First-principles data

GaInAlAsP2 (space group C222_1) by SOGGA → mean electron effective mass 0.12 m_e